First-principles data

Formula & Case & Method & Remark & Result \\
\hline
slab model of the orthorhombic Pca21 Hf$_{0.5}$Zr$_{0.5}$O$_{2}$ (100) surface (free-standing, 6 cation layers) & polarization along the c axis, alternating Hf/Zr layers, coverage of 1 NH$_{3}$ per 26 Å² on each surface & r²SCAN+rVV10 & not checked against measurements & average cation Bader charge in cation layer 1 (counted from the positive polar surface) 2.61 e; average cation Bader charge in cation layer 2 (counted from the positive polar surface) 2.67 e; average cation Bader charge in cation layer 3 (counted from the positive polar surface) 2.67 e; average cation Bader charge in cation layer 4 (counted from the positive polar surface) 2.67 e; average cation Bader charge in cation layer 5 (counted from the positive polar surface) 2.66 e; average cation Bader charge in cation layer 6 (counted from the positive polar surface) 2.62 e \\
a free-standing (100) film of 7 cation layers cut from polar orthorhombic (Pmn21) HfO2 & indexed on a 3.4 × 5.1 × 3.8 Å cell, bare & r²SCAN+rVV10 & not checked against measurements; it may have no barrier to the lower form; only metastable & mean QTAIM charge of the cations in cation plane 1 from the surface (top and bottom averaged) 2.57 e; mean QTAIM charge of the cations in cation plane 2 from the surface (top and bottom averaged) 2.66 e; mean QTAIM charge of the cations in cation plane 3 from the surface (top and bottom averaged) 2.65 e; mean QTAIM charge of the cations in cation plane 4 from the surface (top and bottom averaged) 2.67 e \\